Relaxed structures from a DFT study of CoCp2 adsorbed on hydroxylated α-Al2O3(0001), with 15.3 bridging OH per nm²

They can include metastable forms and reference structures, such as a clean host or a free molecule. Learned potentials proposed many of the starting structures, and made any amorphous part.

A slab (Al49C10CoH31O84, net moment 1 μB), relaxed in r2SCAN+rVV10 with the first 35 atoms held:
175
Lattice="12.5758 0 0 -6.2879 10.891 0 0 0 28" pbc="T T F"
Al 0.001 0 5
Al 8.085 1.556 5
Al 3.594 3.112 5
Al -0.897 4.668 5
Al 7.187 6.224 5
Al 2.696 7.78 5
Al -1.796 9.335 5
O 11.002 0.59 5.137
O 1.299 1.069 5.137
O 3.871 1.453 5.137
O 6.511 2.146 5.137
O 9.383 2.625 5.137
O -0.621 3.009 5.137
O 2.019 3.702 5.137
O 4.892 4.181 5.137
O 7.464 4.565 5.137
O -2.472 5.258 5.137
O 0.401 5.737 5.137
O 2.972 6.121 5.137
O 5.612 6.814 5.137
O -4.091 7.293 5.137
O -1.519 7.677 5.137
O 1.121 8.369 5.137
O 3.994 8.848 5.137
O 6.565 9.233 5.137
O -3.37 9.925 5.137
O -0.498 10.404 5.137
O 2.074 10.789 5.137
Al 5.391 1.038 6.002
Al 0.899 2.594 6.002
Al 8.984 4.149 6.002
Al 4.492 5.705 6.002
Al 0.001 7.261 6.002
Al -4.49 8.817 6.002
Al 3.594 10.373 6.002
Al 2.696 0.519 6.281
Al 10.78 2.075 6.28
Al 6.289 3.631 6.281
Al 1.797 5.187 6.281
Al -2.694 6.743 6.281
Al 5.391 8.298 6.281
Al 0.899 9.854 6.281
O 4.275 0.065 7.282
O 6.789 0.559 7.278
O 9.597 0.933 7.278
O -0.217 1.621 7.28
O 2.298 2.116 7.278
O 5.106 2.489 7.279
O 7.868 3.177 7.28
O 10.382 3.671 7.277
O 0.616 4.045 7.278
O 3.376 4.733 7.282
O 5.89 5.227 7.278
O 8.699 5.6 7.279
O -1.114 6.289 7.28
O 1.399 6.783 7.279
O 4.208 7.156 7.279
O 6.97 7.844 7.281
O -3.092 8.338 7.279
O -0.284 8.712 7.28
O 2.478 9.401 7.282
O 4.992 9.894 7.277
O -4.775 10.267 7.278
Al 8.086 1.555 8.149
Al -0.896 4.667 8.148
Al -6.286 10.889 8.149
Al 3.595 3.11 8.152
Al 7.187 6.222 8.152
Al 2.696 7.778 8.152
Al -1.796 9.334 8.153
Al 5.386 1.038 8.612
Al 0.897 2.593 8.61
Al 8.981 4.151 8.61
Al 4.488 5.707 8.612
Al -0.003 7.263 8.613
Al -4.493 8.816 8.612
Al 3.59 10.372 8.611
O 8.362 0.121 9.467
O 11.181 0.475 9.468
O 1.115 0.961 9.46
O 3.868 1.677 9.466
O 6.693 2.033 9.467
O 9.197 2.521 9.463
O -0.622 3.235 9.459
O 2.2 3.589 9.472
O 4.704 4.076 9.466
O 7.46 4.787 9.463
O -2.288 5.147 9.467
O 0.216 5.633 9.466
O 2.97 6.345 9.465
O 5.795 6.701 9.468
O 8.298 7.186 9.467
O -1.521 7.899 9.466
O 1.305 8.258 9.471
O 3.807 8.744 9.468
O 6.563 9.455 9.463
O -3.187 9.812 9.469
O -0.684 10.3 9.468
Al 2.696 0.516 10.39
Al 10.781 2.074 10.386
Al 6.286 3.629 10.385
Al 1.8 5.187 10.389
Al -2.695 6.74 10.392
Al 5.391 8.297 10.388
Al 0.899 9.854 10.39
Al 12.556 0.017 10.715
Al 8.064 1.575 10.717
Al 3.57 3.131 10.725
Al -0.918 4.684 10.714
Al 7.163 6.244 10.723
Al 2.673 7.802 10.725
Al -1.819 9.354 10.725
O 6.939 0.447 11.613
O 9.599 1.115 11.59
O -0.415 1.547 11.595
O 2.446 2 11.614
H 0.335 2.165 11.608
O 5.113 2.656 11.57
O 7.668 3.104 11.618
O -2.039 3.555 11.603
H 8.412 3.732 11.602
O 0.62 4.218 11.577
O 3.173 4.654 11.629
O 6.038 5.111 11.609
H 3.928 5.267 11.649
O 8.704 5.765 11.569
O -1.315 6.207 11.627
O 1.552 6.667 11.616
H -0.567 6.828 11.647
O 4.215 7.326 11.57
O 6.763 7.766 11.627
O -2.948 8.222 11.606
O -0.277 8.879 11.57
O 2.272 9.323 11.632
O 5.146 9.781 11.618
O -4.771 10.439 11.572
O -2.219 10.877 11.629
H 4.822 0.6 11.652
H 7.518 8.378 11.651
H 3.024 9.938 11.663
H 7.342 0.16 12.435
H 2.838 1.708 12.441
H 6.426 4.839 12.445
H 1.961 6.379 12.436
H 5.561 9.484 12.432
H 9.722 1.463 12.475
H 5.274 2.921 12.475
H -1.677 3.288 12.454
H 0.749 4.527 12.473
H 8.853 5.985 12.49
H 4.385 7.584 12.475
H -2.59 7.95 12.453
H -0.112 9.138 12.476
H -4.625 10.706 12.48
H 8.758 3.379 13.731
H -1.842 5.218 13.667
H 11.267 0.761 13.788
H 0.626 2.592 13.767
C 0.125 2.213 14.645
C 9.262 3.813 14.583
C -2.288 4.779 14.55
C 11.673 1.252 14.659
Co -1.604 3.039 15.545
C -1.905 5.045 15.912
C 11.279 1.054 16.03
C 0.359 2.619 16.005
C 9.001 3.497 15.964
H -1.125 5.725 16.218
H 8.275 2.777 16.312
H 1.076 3.362 16.322
H 10.499 0.386 16.365
C 9.812 4.321 16.782
C -0.457 1.833 16.863
H -0.511 1.908 17.938
H 9.855 4.311 17.86
